## amorphous Ga2O3 network, reaction Ga-O + NH3 → Ga-NH2 + H-O of one molecule with one Ga-O bond, at one 1.79 Å bond selected for low transition-state and product energies, attacked Ga coordinated by 4 O, leaving O by 2 Ga, Ga–O–Ga angle 103°
r2SCAN on r2SCAN+rVV10 geometries results
remark: not checked against measurements; a learned potential made the glass; other bonds change too; the search is unsure in glasses with a metal; includes a lasting rearrangement of the glass
E(pre-reaction complex) − E(empty glass) − E(free molecule): -0.84 eV

## (Na, Nb) co-substituted perovskite SrTiO3 (1 Na on Sr sites and 1 Nb on Ti sites per 8 formula units), single SQS realization, lattice and atoms fully relaxed at zero pressure, Cm, axes a_pc ≤ b_pc ≤ c_pc
r2SCAN+rVV10 results
remark: this method missed its lab check; the cell is polar, so this may be a frozen ferroelectric's response; its force constants are noisier than usual; omits the quantum motion that keeps real SrTiO3 non-polar
soft-mode frequency along the a axis: 132 cm⁻¹
ω_soft (E ∥ b): 109 cm⁻¹
soft TO mode frequency for E ∥ c: 109 cm⁻¹
soft-mode fraction of the ionic dielectric constant along a: 0.13
soft-mode share of the b-axis lattice permittivity: 0.17
c-axis soft-mode contribution normalized to the c-axis ionic dielectric constant: 0.17

## AlN (aluminium nitride), point defect Pd(Al), spin magnetic moments of 1 and 2 μB in charge states +2 and +1, respectively
hybrid DFT (HSE06) results
configuration coordinate displacement ΔQ for the +2/+1 transition: 1.07 amu^½ Å
maximum atomic displacement between charge states +2 and +1: 0.12 angstrom

## zirconium-doped P6₃mc GaN with 1.39% substitution on the gallium sublattice (6.1×10²⁰ dopant atoms/cm³), periodic dopants in the neutral charge state, lattice vectors of the r2SCAN-relaxed undoped host, spin-orbit effects omitted
LAK on r2SCAN geometries results
remark: the same calculation in HSE06 missed its lab check
computed energy gap change of the dopant-free host with an equal number of excess electrons in a homogeneous neutralizing background: -0.010 eV
optical gap widening in a charged cell of the undoped host with as many extra electrons and a uniform positive background: 1.041 eV
conductivity effective mass of the undoped host with an equal electron concentration in jellium: 0.373 m0
Drude plasma frequency of the pristine host with the same electron concentration and a uniform compensating background: 1.50 eV

## detachment of CH2CHCHCH from surface-bound Ir(CH2CHCHCH), with both CH2CHCHCH and Ir staying adsorbed, on Ir(100)
rev-vdW-DF2 results
remark: this method missed its lab check
forward barrier E_a,fwd, referenced to the adsorbed reactant: 0.71 eV

## Al(C2H5)Cl* on Al/Ru-terminated RuAl(110)
r2SCAN+rVV10//rev-vdW-DF2 results
remark: the same calculation in rev-vdW-DF2 missed its lab check; the slab's lower magnetic state isn't used
formation energy relative to Al(s), CH4(g), HCl(g) and H2(g): -1.68 eV

## gaseous Cd(OH), name: hydroxocadmium
binary-encounter-Bethe (BEB) theory on G0W0 levels//ωB97X-D3(BJ) results
remark: this method missed its lab check
peak electron-impact total ionization cross section (TICS): 7.18 Å²

## alpha-aluminium oxide (R-3c), Y(Al)-La(Al) pair, charge -1, spin 1/2, about C1 symmetry, nucleus: La with 9 O at 2.18 to 3.06 Å, part of the defect, 3.37 Å from the atom with the most spin
DD-PBE0 on HSE06 geometries results
remark: hardly checked against measurements for such a metal; the isotropic part lacks core polarization
isotropic HFCC for lanthanum-139: 105 MHz
axial component T of the ¹³⁹La A-tensor (A∥ = a_iso + 2T): 7.65 MHz

## a free-standing (001) film of 6 cation layers cut from antipolar orthorhombic (Pbca) HfO2, indexed on a 10.0 × 5.2 × 5.0 Å cell, with 2 × (O replaced by NH) on each face per 52 Å² cell
r2SCAN on r2SCAN+rVV10 geometries results
remark: not checked against measurements; the bare film is only metastable
substitution energy relative to the clean slab, per O replaced by NH, with NH3 as reactant and H2O as by-product (negative if exothermic): 0.692 eV

## gaseous Te(NH2)(NHtBu), name: amido(tert-butylamido)tellurium
binary-encounter-Bethe (BEB) theory on G0W0 levels//ωB97X-D3(BJ) results
remark: not checked against measurements
total electron-impact ionization cross section at 8 eV: 0.0280 Å²
total electron-impact ionization cross section at 10 eV: 0.892 Å²
total electron-impact ionization cross section at 12 eV: 2.09 Å²
total electron-impact ionization cross section at 15 eV: 4.70 Å²
total electron-impact ionization cross section at 20 eV: 9.75 Å²
total electron-impact ionization cross section at 30 eV: 16.7 Å²

## the reaction Hf(CH3O)(MeCp)2(CH3)(NH)* → Hf(CH3O)(MeCp)2(NH)* + CH3* on Hf/N-terminated HfN(100)
harmonic transition-state theory on r2SCAN+rVV10//rev-vdW-DF2 results
remark: the same calculation in rev-vdW-DF2 missed its lab check on barriers
log10(k_f/s⁻¹) at 200 °C: 8.6
log10(k_f/s⁻¹) at 300 °C: 9.4
log10(k_f/s⁻¹) at 400 °C: 9.9
log₁₀(k_−1/s⁻¹), reverse step, per site with θ = 1 for each reacting adsorbate, T = 300 °C: -1.9

## CH3CH(CH3)OH* → CH3C(CH3)OH* + H* on Rh(111) at a MeCp precoverage of 1.9 nm⁻², 1.57 nm² surface supercell
harmonic transition-state theory on RPBE//rev-vdW-DF2 results
remark: any barrier to entering the layer is left out; may be too fast, as any rise to the separated fragments isn't counted
log10 of the unblocked reaction probability per gas-surface encounter at 300 °C (no blocking by the layer): -15.0